DFT results

Task: estimate the RPBE on rescaled r2SCAN geometries result for P trapped at a vacancy of V in VSi2 (space group P6222) (P next to 8 Si and 4 V, one Si atom moved from its own site to a site of V) (remark: not checked against measurements).
Answer: vacancy trapping energy of interstitial phosphorus neglecting zero-point energy (positive when trapping is favorable) 2.90 eV and trapping energy of interstitial phosphorus at the vacancy (positive if trapping is favourable, including r2SCAN zero-point energy) 2.92 eV